DFT results

With PBE, we obtain for tetragonal Na2K2HCl3 (space group #139) (remark: doubtful: it includes the strain energy of another functional's geometry) a formation energy referenced to the P4/mmm phases of NaKCl2 and NaKH2 of 20.74 meV per atom.
Calculations on Na2K2H3Cl (space group I4/mmm) with MACE-MPA-0 (machine-learned potential) (remark: doubtful: the cell and its end members may not have kept one structure) yield a formation energy referenced to the P4/mmm phases of NaKCl2 and NaKH2 of 41.48 meV per atom.